{"formula": "CdGeN2", "sg": "I-42d", "case": "C on N's site", "xc": "HSE06", "(3+/2+) triple donor level above the valence band [eV]": 0.18, "(3+/2+) triple donor level below the conduction band [eV]": 1.84, "acceptor ionization energy (0/1-) [eV]": 1.39, "(0/1-) acceptor level below the conduction band [eV]": 0.63}
{"formula": "ordered Hf0.5Zr0.5O2", "sg": "P2_1", "case": "substitutional aluminum impurity at the zirconium site", "xc": "DD-RSH-CAM", "(1+/1-) transition level above the valence band [eV]": 2.06, "(1+/1-) transition level below the conduction band [eV]": 4.68}
{"formula": "Zn2SnSiAs4", "sg": "I-4", "case": "substitutional lithium impurity at the zinc site, 2c site (0, 0.5, 0.25), most favorable growth conditions for this defect", "xc": "r²SCAN with HSE06 band edges", "charge-state 0 formation energy (EF at the VB maximum) [eV]": 0.77, "charge-state -1 formation energy (EF at the VB maximum) [eV]": 0.79}
{"formula": "Ba3TiS5", "sg": "I4/mcm", "case": "(110) face, half a plane of Ba2S2 termination above Ba, from the bulk band edges", "xc": "HSE06", "electron affinity [eV]": 2.70}
{"formula": "Ga7AlAs8", "sg": "F-43m", "case": "interstitial Ga", "xc": "r²SCAN with HSE06 band edges", "(1+/0) donor level above the valence band [eV]": 1.46, "donor ionization energy (1+/0) [eV]": 0.01}
{"formula": "C4H5LiO2", "sg": "C2/c", "xc": "r²SCAN+rVV10", "single-layer thickness (outermost atoms, center to center) [Å]": 10.02, "interlayer distance in the bulk crystal [Å]": 10.18, "closest interlayer contact distance [Å]": 2.49}
{"formula": "BaSr2MgSi2O8", "sg": "P-3m1", "case": "Al on Si's site", "xc": "r²SCAN with HSE06 band edges", "no-phonon line energy for electron trapping by the defect in charge state 0 [eV]": 5.49, "relaxation energy E_rel (electron capture, initial charge 0) [eV]": 1.00, "mean phonon energy of the q → q − 1 electron-capture transition with q = 0 [meV]": 58, "S (Huang–Rhys, lower bound) for e⁻ capture at q = 0": 17.2, "classical ΔEb for nonradiative electron capture at charge 0 [eV]": 5.05, "PL peak position for radiative electron capture by the 0 charge state [eV]": 4.49}
{"formula": "Ta4Ni3S16", "sg": "C2/m", "xc": "r²SCAN+rVV10", "closest interlayer contact distance [Å]": 3.33}
{"formula": "Cs2RbBiF6", "sg": "Fm-3m", "case": "(100) face, half a plane of Cs termination above F, from the bulk band edges", "xc": "r²SCAN", "valence band maximum below the vacuum level [eV]": 4.96}
{"formula": "monoclinic ZrO2", "sg": "P21/c", "case": "Zr vacancy, in the growth that favours it most", "xc": "r²SCAN with HSE06 band edges", "midgap formation energy [eV]": 3.29}
{"formula": "LuCoC2", "sg": "Amm2", "case": "(011) face, half a plane of Lu termination above C and, on the other side, half a plane of Lu termination above Co", "xc": "r²SCAN", "avg. surface energy γs [J/m²]": 2.73, "directionally averaged mean tensile surface stress f [N/m]": -0.7}
{"formula": "ordered HgSe0.8S0.2", "sg": "R3m", "case": "(11-20) face, Hg5Se4S termination above Hg5Se4S", "xc": "r²SCAN+rVV10", "surface formation energy [J/m²]": 0.31}
{"formula": "Mo5SiB2", "sg": "I4/mcm", "case": "(101) face, Mo termination above Si and, on the other side, B termination above Mo", "xc": "r²SCAN", "avg. surface energy γs [J/m²]": 3.12, "directionally averaged mean tensile surface stress f [N/m]": 2.9}
{"formula": "NaPrSe2", "sg": "R-3m", "xc": "r²SCAN+rVV10", "nearest-neighbour Pr–Se distance [Å]": 2.98, "nearest-neighbour Na–Se distance [Å]": 3.04}
{"formula": "Pb2HgO2Br2", "sg": "C2/m", "xc": "r²SCAN+rVV10", "mean atomic volume [Å3/atom]": 23.0}
{"formula": "KNaTe", "sg": "Pnma", "case": "sodium-on-potassium antisite, at the chemical potential limit most favorable to the defect", "xc": "r²SCAN+rVV10 with HSE06 band edges", "midgap formation energy [eV]": 0.12}
{"formula": "KAu(SO4)2", "sg": "C2/c", "case": "(110) face, K termination above 2 O", "xc": "r²SCAN", "surface formation energy [J/m²]": 0.19}
{"formula": "TiN0.5C0.5", "sg": "Fm-3m", "case": "random substitutional alloy", "xc": "r²SCAN", "ΔEf [eV/atom]": -1.50}
{"formula": "eta-AuSn4", "sg": "Ccce", "case": "neutral tin vacancy, μ_Sn at the Sn-rich limit", "xc": "r²SCAN", "E_f (unrelaxed) [eV]": 0.63}
{"formula": "Nb3GaC", "sg": "Cmcm", "case": "dilute B solute on C's site", "xc": "r²SCAN", "ΔH_sol at saturation [eV]": 0.46, "solute-induced volume change [Å³ per solute atom]": 2.5}
{"formula": "Ba4O3", "sg": "R-3m", "case": "(0001) face, Ba termination above O", "xc": "r²SCAN+rVV10", "surface formation energy [J/m²]": 0.56}
{"formula": "InSb2Se4Br", "sg": "C2/m", "xc": "r²SCAN+rVV10", "ΔEf [eV/atom]": -0.51}
{"formula": "β-GaS", "sg": "P6_3/mmc", "case": "substitutional fluorine impurity at the sulfur site", "xc": "r²SCAN+rVV10 with HSE06 band edges", "no. of unpaired electrons for defect charge +1": 0.00, "no. of unpaired electrons for defect charge 0": 1, "no. of unpaired electrons for defect charge -1": 0.00}
{"formula": "ZnBeSe2", "sg": "Pna2_1", "case": "(110) face, Zn termination above Se, from the bulk band edges", "xc": "HSE06", "valence band maximum below the vacuum level [eV]": 6.33}